Calculated properties

monoclinic GaCu2BTe2Se2 (space group C2, #5) | r2SCANh (remark: doubtful: it includes the strain energy of another functional's geometry) | ΔH_mix relative to Cu2GaBSe4 (I-4) and Cu2GaBTe4 (I-4) 26.06 meV per atom